Compound	System	Functional	Remark	Result
gallium nitride	F_N–V_Ga pair, charge 0, spin 1/2, about C1 symmetry, nucleus: Ga with 4 N at 1.92 to 1.96 Å, 1.92 Å from the atom with the most spin	r2SCAN on HSE06 geometries	the isotropic part lacks core polarization; in a test radical the isotropic part was over 25% off the all-electron value	Fermi contact term for ⁶⁹Ga -98.7 MHz; ⁶⁹Ga anisotropic hyperfine parameter b (A∥ = a + 2b) 1.14 MHz
stack of Al2O3 on Ga-terminated GaAs(001)	interface 2, the lower cation-terminated (001) face of GaAs against Al2O3	r2SCAN	one small model of the interface; the same calculation in HSE06 missed its lab check	valence-band offset between GaAs and amorphous Al2O3, positive when the GaAs VBM is higher 2.15 eV; conduction-band discontinuity ΔEc, amorphous Al2O3 minus GaAs 1.37 eV
O_i defect in amorphous In-Ga-Zn oxide, cation ratio In:Ga:Zn = 3:2:1	at a site where it rests at charge 0 as a peroxide ion, with O bonded to Ga at 1.93 Å, In at 2.28 Å, and O bonded to In at 2.25 Å	r2SCAN	a learned potential made the glass; not checked against measurements, and a related check on crystals missed; one site in one model; includes a lasting rearrangement of the glass	charge-state transition level (−2/0) referenced to the VBM 0.87 eV
otherwise clean Si(001)-2×1 with one Sb atom in the nearest like top site not bonded to the site	reaction H* + H* → H2(g) (recombinative desorption) at neighbouring atoms of two dimers in one row (Si-H and Si-H), 2.36 nm² cell	transition-state theory on RPBE//r2SCAN+rVV10	r2SCAN+rVV10 missed its lab check on barriers; a bare dimer is flat rather than buckled in some state	log10 of the rate constant in s⁻¹ at 400 °C -1.2; log10 of the rate constant in s⁻¹ at 600 °C 2.3; log10 of the rate constant in s⁻¹ at 800 °C 4.5; log10 of the rate constant in s⁻¹ at 1000 °C 6.1
wurtzite AlN with Mg on 16.7% of the cation sites and Si on 16.7% of the cation sites	(0001) film at +3% biaxial strain, one quasi-random Al32Mg8Si8N48 cell, single domain	r2SCAN	not checked against measurements	C11 318 GPa; C12 89 GPa; C13 100 GPa; C33 266 GPa; C44 123 GPa
polar orthorhombic (Pca21) HfO2 with Y on 3.12% of the cation sites, Gd on 3.12% of the cation sites and compensating vacancies on 1.56% of the O sites	stress-free, one quasi-random Hf30YGdO63 cell	r2SCAN	not checked against measurements	K_VRH 211 GPa; Hill-averaged shear modulus 107 GPa
Ti in place of one Si atom 2.8 Å below the Si/Ti-terminated C54-TiSi2(131) surface	axes a < b < c	r2SCAN+rVV10 on rescaled rev-vdW-DF2 geometries	the same calculation in rev-vdW-DF2 missed its lab check on pure metals	formation energy of substitutional Ti on the Si site (referenced to the elemental solids) 0.52 eV; segregation energy E_seg with respect to the same type of site at a depth of 4.6 Å (negative if this site is favoured) -0.31 eV
SiO2 on (001) silicon (model 2)	Si atom (bonded to 2 O at 1.61 to 1.62 Å and 2 Si at 2.42 to 2.45 Å; 0.6 Å from the defect's centre; 1.3 Å into the Si from the interface) at a regular Si-Si bond with added Cl (charge -1; 1.1 Å into the Si from the interface) in a stack	HSE06 ΔSCF	atoms' shifts narrowly missed their lab check; one small model of the interface; the passivant doesn't stay bonded at the defect; the frozen core made Si's shifts 12% too large in test molecules	Si 2p CLS vs. the average BE inside defect-free Si 1.30 eV
B2 AgCd	-	r2SCAN (VASP)	not checked against measurements; the lattice has imaginary phonons at 295 K in one or more functionals	G/A (ballistic) across (001) 0.830 ×10¹⁵ S/m²; G/A (ballistic) across (110) 0.799 ×10¹⁵ S/m²; G/A (ballistic) across (111) 0.850 ×10¹⁵ S/m²; mean ballistic G/A, averaged over all planes 0.826 ×10¹⁵ S/m²
octafluorocyclobutane adsorbed on 4H-SiC(0001), with one H on each top Si atom	coverage 1.02 per nm², intact	r2SCAN+rVV10	-	deformation energy of the surface 0.00 eV; adsorbate contribution to the deformation energy 0.00 eV; adsorbate-surface interaction energy relative to the deformed fragments -0.26 eV; ΔEc,nl on adsorption (nonlocal dispersion term) -0.23 eV
cubic yttrium oxide	point defect V_Y, charge +1, spin 1, on the Y site with 6 O at a mean 2.28 Å, about C1 symmetry, nucleus: Y with 6 O at 2.17 to 2.40 Å, 2.4 Å from the atom with the most spin	DD-PBE0 on HSE06 geometries	the state is in doubt; the isotropic part lacks core polarization	isotropic HFCC of ⁸⁹Y 1.81 MHz; anisotropic ⁸⁹Y hyperfine parameter b (A∥ = a + 2b) -0.29 MHz
the aqueous cleavage of the In-O bond of In(OH)2(H2O)-OIn(OH)2(H2O) (a cluster model of In2O3) by HF2⁻ with NH4⁺	3 further explicit waters, etchant at 1 mol/L, its parts already together, a path on which the metal first binds the new group	r2SCAN-D4/SMD//B3LYP-D4	this method missed its lab check; the change with temperature is unreliable; rough, as its top isn't a saddle; the metal has fewer neighbors than in many solids, so may react far more easily than its film; the metal may hold too few waters; ωB97M-V's barriers on metals are below measured ones; forms with a further bridge, which can be much lower, were left out	base-10 logarithm of the per-bond Eyring rate in s⁻¹ at 80 °C and a pre-associated etchant concentration of 1 mol L⁻¹ 5.6
W-substituted β-Ga2O3 (C2/m, W on Ga sites, W/(W+Ga) = 8.33 at.%, 3.2×10²¹ cm⁻³)	periodic array of neutral dopants, site beside 6 O, at the undoped r2SCAN lattice, site symmetry m, no spin-orbit coupling	TASK on r2SCAN geometries	the same calculation in HSE06 missed its lab check; other states lie between the host-like edges	calculated dopant-induced band-gap change ΔEg between host-derived band edges 0.289 eV
one Zn atom on free-standing monolayer h-BN with a single B vacancy whose 3 rim atoms are replaced by O	-	r2SCAN+rVV10	not checked against measurements	through-plane migration barrier across the sheet from the landing site 5.09 eV
amorphous Ta2O5 film surface with an areal OH density of 4.7/nm²	tetrakis(dimethylamido)hafnium adsorbed on a full inhibitor layer of bis(dimethylamino)dimethylsilane (bound by SiMe2(NMe2)2 + H* → SiC4H12N* + C2H7N; 3.1 per nm²), less one molecule per cell,, 1.27 nm² cell, gas at 10 Pa	transition-state theory on r2SCAN+rVV10	not checked against measurements; one patch of a glass that a learned potential made; the slab has a lower form; with estimated vibrations	log10 θ_mol,eq (fractional, non-reactive) at 250 °C -6.9
aluminum nitride	point defect C_N, net spin 2 μB at charge +1 and 1 μB at charge 0	DD-r2SCAN	-	charge-state transition level (0/+1) referenced to the VBM 1.19 eV; charge-state transition level (0/+1) under the CBM 5.46 eV